Compound & Symmetry & Case & Functional & N(E) within ~0.2 eV of E$_{F}$ [states/eV per atom] \\
\hline
CCuNb$_{2}$S$_{2}$ & P3m1, #156 & at 10 gigapascals & DFT-PBEsol & 0.276 \\